Simulation summary

Hf2CoNi6, (001) film, about 12 Å thick (on the ordered crystal's own axes), with Ru for the outermost Ni by DFT (PBEsol) -> WF 5.2 eV
(0 1 0)-oriented CoAsS surface (Pmn21), 13.6 Å film by hybrid DFT (HSE06) -> WF 4.7 eV
(10-10)-oriented intermetallic YbPdPb surface (P-62m), 6.8 Å film by hybrid DFT (HSE06) -> WF 3.2 eV
(10-11)-oriented ScCo6Ge4Si2 surface (P6/mmm), 11.2 Å film by hybrid DFT (HSE06) -> WF 5.0 eV